Calculated properties

Formula & Space group & System & Functional & Remark & Result & measured \\
\hline
C$_4$H$_5$IN$_2$O & P$\bar{1}$ & at 2 GPa & GLLB-SC & - & harmonic average of the effective mass of holes over crystal directions 2.507 m_0 & - \\
La3YAl2O9 & P3m1 & - & GGA-PBEsol & - & calculated bandgap energy 2.35 eV & - \\
ScTi3Bi2P2 & P3m1 & P3m1 order with 26% unlike pairs & rMS-RPBEl & doubtful: it includes the strain energy of another functional's geometry & total energy with respect to the P3m1 configuration with 24% unlike-atom pairs -0.993 meV atom⁻¹ & - \\
KB$_2$AsO$_6$ & R$\bar{3}$ & - & SevenNet-0 (machine-learned potential) & without LO-TO splitting & highest Γ-point phonon frequency 1185 1/cm & - \\
Na$_3$Mn$_2$AsO$_6$ & C2/m & - & GGA-PBEsol & - & max. atomic spin moment m$_s$ 4.336 Bohr magnetons & - \\
HfFe$_2$Pd$_9$ & P4/mmm & - & PET-OMat-S (machine-learned potential) & - & stiffness matrix element C44 99.68 GPa; ν (Hill average) 0.310; longitudinal sound velocity v$_l$ (polycrystalline) 4.785 km s⁻¹; transverse elastic wave velocity in the polycrystal 2.511 km s⁻¹; elastic Debye temperature θ$_D$ 337.8 K & - \\
La$_2$Rh$_4$FeP$_3$ & P$\bar{4}$m2 & - & HSE06 hybrid DFT & - & net spin moment 0.33 μ_B/atom & - \\
karrooite (MgTi$_2$O$_5$) & Cmcm & -1.6% equibiaxial strain in (010) & GFN1-xTB (tight binding) & doubtful & electron effective mass 2.20 m_0 & - \\
Mn$_2$CoZnC & P4/mmm & - & GGA-PBEsol & - & volume per atom 10.7 Å³/atom & - \\
C$_{26}$H$_{26}$S$_2$ & P$\bar{1}$ & at 4 GPa & rVV10 & - & lowest q = 0 optical phonon frequency ν$_{opt}$ (minus sign if imaginary) 81.65 1/cm & - \\
MnGeN$_2$ & R$\bar{3}$m & - & GGA-PBEsol & not the ground state & average DOS within approximately ±0.4 eV of the Fermi level 0.521 states/eV per atom; max. atomic spin moment m$_s$ 2.381 Bohr magnetons & MnGeN2 (Pna21): ordered moment = 3.5 μB (for Mn, 298 K) \\
CCl$_3$F$_3$Ge & C2/m & uniaxial strain ∥ [100]: +3% & evGW@r2SCAN & - & calculated bandgap energy 9.75 eV & - \\
Fe$_4$Pt$_3$Ni$_2$ & C2/m & - & BEEF-vdW & doubtful: it includes the strain energy of another functional's geometry & heat of formation -0.13 eV/atom & - \\
SrO$_2$ & Pnma & +0.8% equibiaxial strain in (001) & GGA-PBEsol & - & cell length a 8.247 Å; lattice parameter b 4.907 Å; cell length c 5.093 Å; density 3.855 g/cc; mean NN distance 1.819 Å; minimum distance from O to its nearest neighbors 1.487 Å & unstrained SrO2 (tetragonal, I4/mmm): density = 4.78 g/cm³ (298 K) \\
LuTi2FeN & P4/mmm & at 3 GPa & revTPSS & - & net spin moment 0.38 μ_B/atom & - \\
ζ-V$_4$C$_3$ & - & - & MACE-MPA-0 (machine-learned potential) & - & volume per atom 9.8 Å³/atom & - \\